Computed values

crystal & space group & system & theory & remark & energy of substitution [eV] \\
\hline
Sc$_{4}$Pt$_{3}$Ag & R$\bar{3}$m, No. 166 & Ta$_\text{Sc}$ (8-fold site), 1 in 16 & r2SCAN+SOC & doubtful: it includes the strain energy of another functional's geometry & 1.81 \\
ordered Sc$_{0.375}$In$_{0.25}$Al$_{0.375}$N & P2/m, No. 10 & Si$_\text{Al}$ (site 1 of 2), 1 in 6 & HSE & doubtful: it includes the strain energy of another functional's geometry & 2.86 \\
In$_{6}$PAs$_{5}$ & R3, No. 146 & Ge$_\text{As}$ (site 2 of 3), 1 in 20 & r2SCAN+D3(BJ) & doubtful & 1.50 \\
γ-titanium aluminide & - & Ru$_\text{Ti}$, 1 in 16 & mBEEF & doubtful: it includes the strain energy of another functional's geometry & -0.08 \\